DFT results

r²SCAN+rVV10 predicts that the (001) surface of tetragonal YC2 in I4/mmm (9.2 Å film) has a surface energy of 1.4 J/m². r²SCAN predicts that Ag2ZnSi2 in #12 has a density of states within about 0.4 eV of the Fermi level of 0.302 states/eV per atom. HISS predicts that Ca2MgRh2 in #12 has a calculated band gap of 0.0 eV. r²SCAN+D3(BJ) predicts that a neutral O vacancy (next to 1 Sb) in USb2O6 in C2/m (36-atom cell) has a calculated widest gap near the Fermi level of 1.028 eV and a calculated gap between filled and empty levels of 0.480 eV.